Calculated properties

Crystal; Symmetry; Case; Theory; Remark; Formation enthalpy [eV]
ScAl2P3; P-6m2; neutral Al-on-Sc antisite, 24-atom cell, from the pure elements; DFT-LDA; doubtful: it includes the strain energy of another functional's geometry; 2.95
monoclinic CaPt3P; C2/m; neutral Pt-site vacancy (9-fold site), pure-element reservoirs, 30-atom supercell; MS-PBEl; doubtful: it includes the strain energy of another functional's geometry; 0.72